First-principles data

compound	space group	case	method	remark	specific surface energy [J/m^2]
L12 MnPt3	Pm-3m	(111) surface, 11.3 Å film	MACE-MPA-0 (machine-learned potential)	-	1.69
(001)-oriented monoclinic cobalt diarsenide surface	#14	d_slab = 8.0 Å	rVV10	doubtful: it includes the strain energy of another functional's geometry	1.20